Simulation summary

Compound, Symmetry, Theory, Remark, Largest local spin magnetic moment μ_spin [μB]
Mn3Fe7Ni2Pd2, P4mm, GAM, doubtful: the result may owe much to the strain of another method's geometry, 3.136